At the HSE06 level, tetragonal In2GaZr (I4/mmm, No. 139) shows a calculated VBM–CBM gap of 0.00 eV.
At the PBEsol level, rhombohedral TiVCN (R-3m, No. 166) shows a frequency of the lowest Γ-point optical mode (negative values denote imaginary frequencies) of 136.0 cm^-1.
According to PBEsol, AlZr (P4/nmm) has a ρλ figure of merit for basal-plane transport of 7.558 10⁻¹⁶ Ω m² and a ρλ figure of merit for c-axis transport of 19.99 10⁻¹⁶ Ω m².
At the HSE06 level, monoclinic ordered PbSe0.5S0.25Te0.25 (Cm, No. 8) (-1% uniaxial strain along [001]) shows a calculated VBM–CBM gap of 0.88 eV.
According to SevenNet-l3i5+D3(BJ) (machine-learned potential), LiNaCl2 (I-42d) has a frequency of the lowest Γ-point optical mode (negative values denote imaginary frequencies) of 72.13 cm^-1.
According to PBEsol, K2H2I3Br (P3m1) has a direction-averaged optical dielectric constant of 2.717, a directionally averaged long-wavelength refractive index of 1.648 and an optical birefringence (extraordinary minus ordinary) of 0.356.
According to r²SCAN, tetragonal AgYSe2 (P-421m, No. 113) has a lattice constant a of 6.780 angstrom, a c-axis length of 4.282 angstrom, a density of 5.984 g/cm3 and a mean NN distance of 2.749 angstrom. In experiments on AgYSe2 (orthorhombic, AgErSe2 type, P212121), the density is 5.79 g/cm³ (X-ray density).
According to PET-OMAD-S+D3(BJ) (machine-learned potential), rhombohedral ZnSb2S (R3m, No. 160) has a ΔEf of -0.23 eV atom⁻¹.